Simulation summary

With r2SCAN+rVV10, we obtain for C5H5AgO4 (space group C2/c) a hole density of states mass of 8.4 m_e, an effective density of valence states at 300 K of 6.1e+20 per cm³ and a distance to the next valence band of 0.00 eV. With r2SCAN, we obtain for monoclinic zirconium molybdate (space group C2/c) a bulk over shear modulus of 2.25, a longitudinal sound speed of 5.88 km/s, a transverse sound speed of 3.10 km/s, a mean sound speed of 3.47 km/s, a Debye temperature of 439 K and a minimum lattice thermal conductivity of 1.2 W/(m K). With r2SCAN + SOC, we obtain for BaKPS4 (space group Pnma) a r2SCAN gap with the coupling of 2.61 eV. With r2SCAN, we obtain for Ge4Ir3La2Zn (space group P-4m2) a reflectance (450 nm) of 40 %, a reflectance (550 nm) of 46 %, a reflectance (633 nm) of 50 % and a reflectance (650 nm) of 52 %.